Simulation summary

Crystal & Symmetry & System & Method & Result \\
\hline
NiZnScMg & F$\bar{4}$3m, #216 & - & r2SCAN+rVV10 & electronic density of states near the Fermi level (within about 0.2 eV) 0.587 states/eV per atom; Fermi-surface average of v$_{F}$ 5.405 10⁵ m/s \\
rocksalt hafnium carbide & Fm$\bar{3}$m, #225 & - & SG4 & electronic density of states near the Fermi level (within about 0.2 eV) 0.143 states/eV per atom \\
HfZr2Se3Te3 & P3m1 & - & r2SCAN+D3(BJ) & electronic density of states near the Fermi level (within about 0.2 eV) 0.176 states/eV per atom \\
ordered Ta$_{0.25}$Nb$_{0.75}$Mo & Pmmm, #47 & - & optB88-vdW & electronic density of states near the Fermi level (within about 0.2 eV) 0.625 states/eV per atom \\
InRuAs & P-62m & - & HSE06 & electronic density of states near the Fermi level (within about 0.2 eV) 0.432 states/eV per atom \\
Zn$_{3}$La & P6$_{3}$/mmc, #194 & at the lattice parameters of LaAl$_{3}$ & optB88-vdW & electronic density of states near the Fermi level (within about 0.2 eV) 0.895 states/eV per atom \\
Pd$_{3}$Si$_{2}$ & R$\bar{3}$m, #166 & +2.4% biaxial strain parallel to (0001) & LDA & electronic density of states near the Fermi level (within about 0.2 eV) 0.512 states/eV per atom \\
TaPtCu & P-6m2 & - & PBEsol & electronic density of states near the Fermi level (within about 0.2 eV) 0.567 states/eV per atom; Fermi-surface average of v$_{F}$ 5.553 10⁵ m/s; G$_{Hill}$ 86.72 GPa; Young's modulus E in the Hill approximation 232.7 GPa; elastic modulus C$_{11}$ 404.3 GPa; elastic modulus C$_{12}$ 225.6 GPa \\
δ′-Ti2N & I41/amd & -3% biaxial strain in the (100) plane & PBEsol & electronic density of states near the Fermi level (within about 0.2 eV) 0.453 states/eV per atom; strain energy 29.06 meV atom⁻¹; average in-plane stress (tensile positive) -12.93 GPa \\
CaZrPt2Al & I-4m2 & - & rev-vdW-DF2 & electronic density of states near the Fermi level (within about 0.2 eV) 0.775 states/eV per atom \\
SnHfS$_{2}$Te$_{2}$ & P3m1, #156 & - & LDA (VWN) & electronic density of states near the Fermi level (within about 0.2 eV) 0.248 states/eV per atom \\
Ag$_{4}$CaSb$_{2}$ & R$\bar{3}$m, #166 & - & HSE06 & electronic density of states near the Fermi level (within about 0.2 eV) 0.102 states/eV per atom; G$_{Hill}$ 17.83 GPa; Young's modulus E in the Hill approximation 48.30 GPa; elastic modulus C$_{11}$ 112.5 GPa; elastic modulus C$_{12}$ 51.49 GPa; elastic modulus C$_{13}$ 27.32 GPa \\
AgZnPtSb & F$\bar{4}$3m, #216 & - & r2SCAN & electronic density of states near the Fermi level (within about 0.2 eV) 0.520 states/eV per atom; Fermi-surface average of v$_{F}$ 5.628 10⁵ m/s \\
NiCu$_{2}$SiSe$_{2}$Te$_{2}$ & C2, #5 & - & PBEsol & electronic density of states near the Fermi level (within about 0.2 eV) 0.677 states/eV per atom \\
NbSi & Cmcm, #63 & - & WC & electronic density of states near the Fermi level (within about 0.2 eV) 0.555 states/eV per atom; Fermi-surface average of v$_{F}$ 5.068 10⁵ m/s \\
TiW$_{2}$SiC$_{4}$ & P3m1, #156 & +1% biaxial strain parallel to (0001) & r2SCAN+rVV10 & electronic density of states near the Fermi level (within about 0.2 eV) 0.471 states/eV per atom \\